Computed values

CaLaIr intermetallic (Pnma), neutral V_Ir, 24 atoms per supercell, pure elements as reference by HSE06 (remark: doubtful: it includes the strain energy of another functional's geometry) -> formation energy 1.84 eV
lanthanum manganese aluminum carbide LaMn2Al2C (P4/mmm), neutral C_Al, 24 atoms per supercell, pure elements as reference by LDA (remark: doubtful: it includes the strain energy of another functional's geometry) -> formation energy 1.70 eV
Nb4InC2O (P-6m2), neutral Nb vacancy (6-fold site), 32-atom cell, from the pure elements by PET-OMat-S (machine-learned potential) -> formation energy 1.15 eV
MgIr2In intermetallic (P4/mmm), neutral Mg_Ir, 32 atoms per supercell, pure elements as reference by HSE06 (remark: doubtful: it includes the strain energy of another functional's geometry) -> formation energy 0.19 eV
Ni2Al9 (P21/c), neutral Al-on-Ni antisite, 44-atom cell, Al-rich by r2SCAN+rVV10 -> formation energy 1.41 eV
Ti8C2N3 (C2/m), neutral Ti vacancy (next to 1 C and 3 N), 26-atom cell, from the pure elements by HSE06 (remark: doubtful: it includes the strain energy of another functional's geometry) -> formation energy 4.08 eV
SrMg9Pd3 intermetallic (P-1), neutral V_Pd (next to 8 Mg and 2 Pd), 26 atoms per supercell, pure elements as reference by vdW-DF-cx (remark: doubtful: it includes the strain energy of another functional's geometry) -> formation energy 2.40 eV
ordered Hg0.5Zn0.5Te (P1), neutral V_Te (site 1 of 6), 24 atoms per supercell, pure elements as reference by r2SCAN+D3(BJ)-ATM -> formation energy 1.85 eV
Sc6AsP2Sb3 (C2/m), neutral O_i, 36 atoms per supercell, pure elements as reference by PBEsol -> formation energy -1.90 eV
SrCa2Ag9 intermetallic (C2/m), neutral Ca_Ag (site 1 of 3), 36 atoms per supercell, pure elements as reference by optB88-vdW (remark: doubtful: it includes the strain energy of another functional's geometry) -> formation energy 0.90 eV
zinc bromide ZnBr2, neutral V_Br in a sheet, supercell of 36 atoms, under zinc-rich conditions by LDA (remark: doubtful: it includes the strain energy of another functional's geometry) -> formation energy 2.62 eV
Ti3Pd2Al2 (R-3m), neutral Ti vacancy (next to 6 Al, 6 Pd and 2 Ti), 28-atom cell, from the pure elements by HSE06 (remark: doubtful: it includes the strain energy of another functional's geometry) -> formation energy 1.77 eV
Rb3K2AuBi2 (R-3m), neutral Rb-on-Au antisite, 32-atom cell, from the pure elements by MACE-MPA-0 (machine-learned potential) -> formation energy 1.82 eV
Fe2Ni9Zn intermetallic (P4/mmm), neutral V_Ni (site 1 of 4), 48 atoms per supercell, pure elements as reference by r2SCAN -> formation energy 1.46 eV
strontium nickel antimonide SrNi2Sb2 (P4/nmm), neutral V_Sr, 30 atoms per supercell, pure elements as reference by LDA (remark: doubtful: it includes the strain energy of another functional's geometry) -> formation energy 3.80 eV
tungsten silicide W2Si (I4/mcm), neutral V_W, supercell of 24 atoms, under silicon-rich conditions by HSE06 (remark: doubtful: it includes the strain energy of another functional's geometry) -> formation energy 1.62 eV